Ba4CaZnSe2O12 (No. 166) | r²SCAN | enthalpy of formation -2.15 eV/atom
orthorhombic SrCuO2 | r2SCAN, with faces that a learned potential relaxed and DFT didn't | formation energy of a 5 nm nanoparticle from MLIP-relaxed slabs (no DFT relaxation) -1.832 eV/atom
ordered In0.5Ga0.5N (No. 115), (118) facet | r²SCAN | E_surf 1.64 J m-2
Al6Mo8ReN18 (No. 38) | r²SCAN | net magnetization 0.00 μ_B/atom
Sr21Zn41Si3P40 (No. 1) | LAK | enthalpy of formation -0.81 eV/atom
(NH4)2ThW6(S2)6(S6)S2Br14 (R-3), (10-14) surface, against: water | HSE06, as a correction to r2SCAN+rVV10 | IP (HSE06) 6.01 eV | HSE06 electron affinity 2.92 eV
LiNiN (No. 26), compare: mixture | GGA-PBEsol | volume V from the PBE functional revised for solids (PBEsol) 10.40 Å^3/atom | formation energy calculated with the PBEsol functional -0.155 eV/atom | largest atomic magnetic moment calculated with the PBEsol functional 0.00 μ_B
caesium tellurate (No. 62), (112) facet | r2SCAN+rVV10 | E_surf 0.36 J m-2
Ni6SiTe2 (I4mm) | r2SCAN+rVV10 (remark: the magnetic order is undecided) | net magnetization 0.03 μ_B/atom
Ti2Mo4ZnGeC4 (P-6m2) | r²SCAN | bulk elastic modulus 229 GPa
lithium fluoride (No. 62) | EOM-CCSD | average transition energy of the F-center absorption band at the EOM-CCSD level 5.15 eV | lowest F-center absorption energy (EOM-CCSD) 4.89 eV | F-center band splitting (EOM-CCSD) 0.44 eV
Sr12Ta7ReO32 (No. 1) | HSE06 | volume per atom 15.3 Å^3/atom
Zr24AsO47 (No. 1), (001) facet | r²SCAN | E_surf 1.13 J m-2
Tl2NbV5O16 (P21/m) | r²SCAN | enthalpy of formation -2.38 eV/atom
Pt3Ge (No. 74), (011) facet | r²SCAN | E_surf 1.56 J m-2
Bi4O7 (No. 2), (110) facet, slab: large | the study of adsorption in HSE06+D4 (starting from r2SCAN's structures) | energy change on hydrogen adsorption using the HSE06 hybrid functional with Grimme's D4 dispersion -1.25 eV
KBiSe2 (No. 227) | r²SCAN | high-frequency dielectric constant ε_∞ (r2SCAN) 8.47
WAlSi (Fdd2), (010) surface | r²SCAN | E_surf 2.23 J m-2
Nb2N3 (No. 70) | r²SCAN | net magnetization 0.00 μ_B/atom
Zr6AgAu2 (No. 69), (001) facet | GGA-PBEsol | work function 4.44 eV
Ge2W8Se13S16 (No. 2) | r2SCAN+rVV10 | net magnetization 0.00 μ_B/atom
Na8Al6Si6O24S (P23) | r²SCAN | ρ_calc 2.13 g cm⁻³ | formation energy with respect to competing phases 7 meV atom⁻¹ | cohesive energy per atom 5.73 eV/atom
Hf15PtGe16 (No. 8) | r²SCAN | shear modulus μ 51 GPa | E 135 GPa
Ga4SnO7 (No. 31), (210) facet | r²SCAN | E_surf 0.79 J m-2